Simulation summary

## bare RuAl(110), surface Ru atom (bonded to 6 Al and 4 Ru, and to Cl and Al of the adsorbate; 0.1 Å above the adsorbate-free surface's top heavy atom) beside intact adsorbed AlMe2Cl, coverage 1.00 per nm²
r2SCAN ΔSCF on r2SCAN+rVV10 geometries results
remark: its lab check passed, but had no case like this; its calibration, in a metal, may not carry over; at best metastable, as a reacted form is lower
core-level Ru 3d5/2 binding energy (from the Fermi level, calibrated to one measured line): 278.79 eV

## bare Ru(0001), surface Ru atom (bonded to 9 Ru, and to N of the adsorbate; 0.1 Å above the adsorbate-free surface's top heavy atom; one of 4 alike) beside reacted Sn(NMe2)4 (split into C6H18N3Sn (on Ru) and C2H6N (on Ru)), coverage 0.99 per nm²
r2SCAN ΔSCF on r2SCAN+rVV10 geometries results
remark: its lab check passed, but had no case like this; other products may be lower
core-level Ru 3d5/2 binding energy (from the Fermi level, calibrated to one measured line): 279.79 eV
core-level Ru 3d5/2 binding-energy shift (relative to the substrate's own line): -0.20 eV
initial-state part of the Ru 3d5/2 shift (relative to the substrate's own line): -0.17 eV
final-state (screening) part of the Ru 3d5/2 shift (relative to the substrate's own line): -0.03 eV

## (2×2) phase of fcc-site O on Ir(111) at 1/4 ML coverage, Ru atom (bonded to H and 10 C) of intact adsorbed RuCp2, coverage 0.98 per nm²
RPBE ΔSCF on r2SCAN+rVV10 geometries results
remark: its lab check passed, but had no case like this; partly dissociated, with a bond stretched by over 18%; its calibration, in a metal, may not carry over; less sure for a transition metal in a compound
core-level Ru 3d5/2 binding energy (from the Fermi level, calibrated to one measured line): 280.77 eV

## gaseous bis(cyclopentadienyl)ruthenium (RuCp2), Ru atom (bonded to 10 C), isolated molecule
PBEsol ΔSCF on r2SCAN+rVV10 geometries results
remark: its lab check passed, but lacked some of these elements; its calibration, in a metal, may not carry over; less sure for a transition metal in a compound
core-level Ru 3d5/2 binding energy (from the vacuum level, calibrated to one measured line): 285.72 eV